Simulation summary

Within r²SCAN+rVV10, TiTaSe in P4/nmm is found to have an electrons per atom (filled shells, Ti 3d) of 2.9, a band centre from the Fermi level (filled shells, Ti 3d) of -2.00 eV, an electrons per atom (filled shells, Ta 5d) of 4.0, a band centre from the Fermi level (filled shells, Ta 5d) of -1.71 eV, an electrons per atom (filled shells, Se 4p) of 4.5 and a band centre from the Fermi level (filled shells, Se 4p) of -4.25 eV. gehlenite (C2AS) was studied in r2SCAN, where its electrons per atom (filled shells, Al 3p) equals 0.7, its band centre from the valence band top (filled shells, Al 3p) equals -3.22 eV, its electrons per atom (filled shells, Si 3p) equals 0.9, its band centre from the valence band top (filled shells, Si 3p) equals -4.60 eV, its electrons per atom (filled shells, O 2p) equals 5.2 and its band centre from the valence band top (filled shells, O 2p) equals -2.29 eV. Within r2SCAN, MgPtIn$_5$ in P4/mmm is found to have an electrons per atom (filled shells, Pt 5d) of 9.0, a band centre from the Fermi level (filled shells, Pt 5d) of -3.71 eV, an electrons per atom (filled shells, In 5s) of 1.2, a band centre from the Fermi level (filled shells, In 5s) of -5.50 eV, an electrons per atom (filled shells, In 5p) of 2.1 and a band centre from the Fermi level (filled shells, In 5p) of -3.71 eV. Cs$_2$TlRh$_3$F$_{12}$ in R$\bar{3}$m was studied in r2SCAN, where its electrons per atom (filled shells, Rh 4d) equals 7.1, its band centre from the valence band top (filled shells, Rh 4d) equals -2.24 eV, its electrons per atom (filled shells, F 2p) equals 5.6 and its band centre from the valence band top (filled shells, F 2p) equals -4.52 eV. Within r2SCAN, LiLuCuAl in F-43m is found to have an electrons per atom (filled shells, Al 3p) of 2.8 and a band centre from the Fermi level (filled shells, Al 3p) of -2.14 eV. C$_{10}$H$_{13}$Cl$_3$S$_2$Se in P$\bar{1}$ was studied in r²SCAN+rVV10, where its electrons per atom (filled shells, C 2p) equals 3.1, its electrons per atom (filled shells, H 1s) equals 0.6, its band centre from the valence band top (filled shells, H 1s) equals -6.11 eV, its electrons per atom (filled shells, Se 4p) equals 3.7, its electrons per atom (filled shells, S 3p) equals 3.8 and its electrons per atom (filled shells, Cl 3p) equals 5.4. Within r2SCAN, PtCu$_2$Au$_3$ in C2/m is found to have an electrons per atom (filled shells, Pt 5d) of 9.2, a band centre from the Fermi level (filled shells, Pt 5d) of -2.93 eV, an electrons per atom (filled shells, Cu 3d) of 9.8, a band centre from the Fermi level (filled shells, Cu 3d) of -2.44 eV, an electrons per atom (filled shells, Au 5d) of 9.7 and a band centre from the Fermi level (filled shells, Au 5d) of -4.45 eV. Ca$_3$Au$_2$Bi$_2$ in Cmmm was studied in r²SCAN+rVV10, where its electrons per atom (filled shells, Au 5d) equals 9.8, its band centre from the Fermi level (filled shells, Au 5d) equals -4.73 eV, its electrons per atom (filled shells, Bi 6s) equals 1.9, its band centre from the Fermi level (filled shells, Bi 6s) equals -10.92 eV, its electrons per atom (filled shells, Bi 6p) equals 4.3 and its band centre from the Fermi level (filled shells, Bi 6p) equals -2.36 eV.